rock-salt HfC (space group Fm-3m, #225) (under +2.25% shear between [001] and [110]) was studied in vdW-DF2, where its density of states within about 0.2 eV of the Fermi level equals 0.142 states/eV per atom, its energy relative to the unstrained cell equals 3.441 meV/atom and its shear stress equals 3.699 GPa.
A freestanding sheet of TiSTe was studied in PBE, where its density of states within about 0.2 eV of the Fermi level equals 0.296 states/eV per atom.
Within PBEsol, Cd3Zn3C2Se2 (space group Cmm2, #35) (remark: doubtful) is found to have a density of states within about 0.2 eV of the Fermi level of 0.045 states/eV per atom.
SbP2 (space group P21/m, #11) was studied in r²SCAN+D3(BJ), where its density of states within about 0.2 eV of the Fermi level equals 0.359 states/eV per atom.